{"formula": "B1 NaBr", "case": "(001) surface plane, 14.8 Å slab", "xc": "HSE06@PBE", "calculated lowest direct bandgap [eV]": 5.367, "measured": "bulk NaBr (rock-salt, Fm-3m): band gap = 7.5 eV (approximate)"}
{"formula": "orthorhombic Hf3TiO8", "sg": "Immm, #71", "xc": "LDA", "volume per atom [Å3/atom]": 12}
{"formula": "beta-NiAl", "case": "(110) surface plane, 8.2 Å slab", "xc": "optB86b-vdW", "calculated band gap [eV]": 0.0, "measured": "bulk NiAl (CsCl structure, Pm-3m): band gap = 0 eV (metallic, no gap)"}
{"formula": "trigonal SrMg2Bi2", "sg": "P-3m1, #164", "case": "(11-20) surface plane, 4.8 Å slab", "xc": "PBE", "ionisation energy [eV]": 4.4}
{"formula": "monoclinic Ge2Sb2Te5", "sg": "Cm, #8", "case": "(010) surface plane, 9.0 Å slab", "xc": "PET-MAD-S 1.6 (machine-learned potential)", "surface energy [J/m²]": 0.2}
{"formula": "Al2Ga4Se3S3", "case": "ultrathin sheet", "xc": "HSEsol", "remark": "doubtful", "electron affinity χ [eV]": 3.6}
{"formula": "Sc2S2Se", "sg": "I-4m2", "case": "(100) surface, 9.4 Å film", "xc": "PET-OMAD-S (machine-learned potential)", "surface energy [J/m²]": 0.7}
{"formula": "monoclinic GaAl5As6", "sg": "Cm, #8", "case": "neutral interstitial H, 36-atom supercell, referenced to the pure elements", "xc": "LDA", "remark": "doubtful: it includes the strain energy of another functional's geometry", "formation enthalpy [eV]": 1.4}